CaF2 (Fm-3m), Si on F's site | HSE06 | d_min(Si–F), q = +5 1.67 angstrom | Δr(Si) from the lattice site, q = +5 1.73 angstrom | d_min(Si–F), q = +3 1.71 angstrom | Δr(Si) from the lattice site, q = +3 2.09 angstrom | d_min(Si–F), q = +2 1.76 angstrom | Δr(Si) from the lattice site, q = +2 1.82 angstrom